DFT results

With r2SCAN, we obtain for the Ba-Pt compound Ba3Pt2 in P-3m1 a DOS at the Fermi level (SOC included) of 0.63 per eV per atom.
With r2SCAN, we obtain for scandium tungsten silicide (Sc2WSi2) in P4/mbm a DOS at the Fermi level (SOC included) of 0.50 per eV per atom and a spin-orbit-corrected cohesive energy E_coh of 5.59 eV per atom.
Calculations on the Ta-Ni-Ru compound TaNiRu in Cm with r2SCAN yield a DOS at the Fermi level (SOC included) of 0.63 per eV per atom and a spin-orbit-corrected cohesive energy E_coh of 6.37 eV per atom.
Calculations on the V-Pt-Ga compound VPt9Ga2 in P4/mmm with r2SCAN yield a DOS at the Fermi level (SOC included) of 0.61 per eV per atom.
With r2SCAN, we obtain for the Ho-Zn-Sn compound HoZnSn2 in P4/nmm a DOS at the Fermi level (SOC included) of 0.39 per eV per atom.
Calculations on the Fe-Co-Ir compound FeCo4Ir in P4/mmm with r2SCAN yield a DOS at the Fermi level (SOC included) of 0.68 per eV per atom and a spin-orbit-corrected cohesive energy E_coh of 4.97 eV per atom.
Calculations on Y8IrAu2 in C2/m with r2SCAN yield a DOS at the Fermi level (SOC included) of 0.56 per eV per atom.
Calculations on YAmO4 in R-3m with r2SCAN yield a DOS at the Fermi level (SOC included) of 0.31 per eV per atom.
With r2SCAN, we obtain for ordered Sr0.25Ca0.75Pt2 in R3m a DOS at the Fermi level (SOC included) of 0.66 per eV per atom.
With r2SCAN, we obtain for the Ca-Au-Al compound Ca2Au3Al in Fmmm a DOS at the Fermi level (SOC included) of 0.55 per eV per atom.
With r2SCAN, we obtain for Zr2PdSb3 in P-4m2 a DOS at the Fermi level (SOC included) of 0.43 per eV per atom.
Calculations on Li3Cu4SnO8 in C2/m with r2SCAN yield a DOS at the Fermi level (SOC included) of 0.12 per eV per atom.
Calculations on the Mo-Fe-Ir compound MoFeIr2 in I4/mmm with r2SCAN yield a DOS at the Fermi level (SOC included) of 0.61 per eV per atom.
With r2SCAN, we obtain for the Sc-Au-Zn-Sn compound Sc2Au4ZnSn in R-3m a DOS at the Fermi level (SOC included) of 0.44 per eV per atom.
Calculations on the Pt-Ag-Zn compound PtAg2Zn5 in I4/mmm with r2SCAN yield a DOS at the Fermi level (SOC included) of 0.26 per eV per atom.
Calculations on the Sr-Pd-Sn-Bi compound Sr2Pd4Sn3Bi in P-4m2 with r2SCAN yield a DOS at the Fermi level (SOC included) of 0.47 per eV per atom.
Calculations on cuprostibite (Cu2Sb) with r2SCAN yield a DOS at the Fermi level (SOC included) of 0.27 per eV per atom.
With r2SCAN, we obtain for the Sr-Ta-Ir-Al compound SrTaIr2Al in I-4m2 a DOS at the Fermi level (SOC included) of 0.59 per eV per atom.
With r2SCAN, we obtain for lanthanum magnesium iridium antimonide (La2MgIr3Sb4) in P-4m2 a DOS at the Fermi level (SOC included) of 0.35 per eV per atom.
With r2SCAN, we obtain for La3IrGa3Sn2 in P-62m a DOS at the Fermi level (SOC included) of 0.39 per eV per atom.
With r2SCAN, we obtain for lithium nickel uranium sulfide (LiNiUS3) in P21/m a DOS at the Fermi level (SOC included) of 0.33 per eV per atom.
Calculations on the Mn-Au-Zn compound MnAu4Zn2 in I4/mmm with r2SCAN yield a DOS at the Fermi level (SOC included) of 0.39 per eV per atom.
With r2SCAN, we obtain for the Ta-Mo-Os compound Ta6MoOs in I4/mmm a DOS at the Fermi level (SOC included) of 0.59 per eV per atom.
With r2SCAN+rVV10, we obtain for TiSbS4 in C2/m a DOS at the Fermi level (SOC included) of 0.34 per eV per atom.